Calculated properties

* AgMgO<sub>4</sub>P [P-1]: r2SCAN + SOC VB spin splitting 0.00 meV, valence-band spin-splitting constant 0.00 eV Å, conduction-band spin splitting Δ<sub>c</sub> 0.00 meV, k-linear conduction-band spin-splitting coefficient 0.00 eV Å
* β-thorium orthosilicate: r2SCAN + SOC VB spin splitting 0.00 meV, valence-band spin-splitting constant 0.00 eV Å, conduction-band spin splitting Δ<sub>c</sub> 0.00 meV, k-linear conduction-band spin-splitting coefficient 0.00 eV Å
* F<sub>6</sub>Li<sub>2</sub>MgPd [P1]: r2SCAN + SOC VB spin splitting 0.00 meV, conduction-band spin splitting Δ<sub>c</sub> 2 meV
* C<sub>7</sub>H<sub>5</sub>NOS [P-1]: r2SCAN + SOC VB spin splitting 0.00 meV, valence-band spin-splitting constant 0.00 eV Å, conduction-band spin splitting Δ<sub>c</sub> 0.00 meV, k-linear conduction-band spin-splitting coefficient 0.00 eV Å
* In<sub>2</sub>O<sub>8</sub>Si<sub>2</sub>Sr [P2<sub>1</sub>/c]: r2SCAN + SOC VB spin splitting 0.00 meV, valence-band spin-splitting constant 0.00 eV Å, conduction-band spin splitting Δ<sub>c</sub> 0.00 meV, k-linear conduction-band spin-splitting coefficient 0.00 eV Å
* C6H14N4O8S2 [Cc]: r2SCAN + SOC VB spin splitting 0.00 meV, conduction-band spin splitting Δ<sub>c</sub> 0.00 meV
* AuKN<sub>4</sub>O<sub>12</sub> [P2<sub>1</sub>/c]: r2SCAN + SOC VB spin splitting 0.00 meV, valence-band spin-splitting constant 0.00 eV Å, conduction-band spin splitting Δ<sub>c</sub> 0.00 meV, k-linear conduction-band spin-splitting coefficient 0.00 eV Å
* CsK2Au3Bi2 [R-3m]: r2SCAN + SOC VB spin splitting 0.00 meV, valence-band spin-splitting constant 0.00 eV Å, conduction-band spin splitting Δ<sub>c</sub> 0.00 meV, k-linear conduction-band spin-splitting coefficient 0.00 eV Å
* Ba<sub>2</sub>Bi<sub>2</sub>O<sub>2</sub>S<sub>3</sub> [C2/m]: r2SCAN + SOC VB spin splitting 0.00 meV, valence-band spin-splitting constant 0.00 eV Å, conduction-band spin splitting Δ<sub>c</sub> 0.00 meV, k-linear conduction-band spin-splitting coefficient 0.00 eV Å
* Zn(H2PO2)2·H2O [P21/c]: r2SCAN + SOC VB spin splitting 0.00 meV, valence-band spin-splitting constant 0.00 eV Å, conduction-band spin splitting Δ<sub>c</sub> 0.00 meV, k-linear conduction-band spin-splitting coefficient 0.00 eV Å
* CsNaO<sub>4</sub>Zn<sub>3</sub> [Cm]: r2SCAN + SOC VB spin splitting 0.00 meV, valence-band spin-splitting constant 0.07 eV Å, conduction-band spin splitting Δ<sub>c</sub> 0.00 meV
* IRhTe [C2/m]: r2SCAN + SOC VB spin splitting 0.00 meV, valence-band spin-splitting constant 0.00 eV Å, conduction-band spin splitting Δ<sub>c</sub> 0.00 meV, k-linear conduction-band spin-splitting coefficient 0.00 eV Å
* C10H10Cl2HgN6O2 [P-1]: r2SCAN + SOC VB spin splitting 0.00 meV, valence-band spin-splitting constant 0.00 eV Å, conduction-band spin splitting Δ<sub>c</sub> 0.00 meV, k-linear conduction-band spin-splitting coefficient 0.00 eV Å
* AuCsPRb [P2<sub>1</sub>/m]: r2SCAN + SOC VB spin splitting 0.00 meV, valence-band spin-splitting constant 0.00 eV Å, conduction-band spin splitting Δ<sub>c</sub> 0.00 meV, k-linear conduction-band spin-splitting coefficient 0.00 eV Å
* C<sub>11</sub>H<sub>14</sub>N<sub>2</sub>O<sub>7</sub>S [P2<sub>1</sub>]: r2SCAN + SOC VB spin splitting 1 meV, conduction-band spin splitting Δ<sub>c</sub> 0.00 meV
* Cl<sub>4</sub>GeTl<sub>2</sub> [I4/mmm]: r2SCAN + SOC VB spin splitting 0.00 meV, valence-band spin-splitting constant 0.00 eV Å, conduction-band spin splitting Δ<sub>c</sub> 0.00 meV, k-linear conduction-band spin-splitting coefficient 0.00 eV Å